Nb2PtS5 [C2/m] | r2SCAN | DOS at the Fermi level (SOC included) 0.12 per eV per atom | cohesive energy including spin-orbit coupling 5.08 eV/atom
Ta5Si [Cmmm] | r2SCAN | density of states at the Fermi level 0.55 per eV per atom
Rb3BiV2O8 [P-3m1] | r2SCAN | Rb 4p electron count per atom (filled states) 6.0 | occupied Rb 4p band center relative to the valence band maximum -8.84 eV | Bi 6s electron count per atom (filled states) 1.7 | occupied Bi 6s band center relative to the valence band maximum -7.34 eV | Bi 6p electron count per atom (filled states) 1.2 | occupied Bi 6p band center relative to the valence band maximum -3.84 eV
CaNbO3 [P-1] | r2SCAN | calculated direct band gap 0.99 eV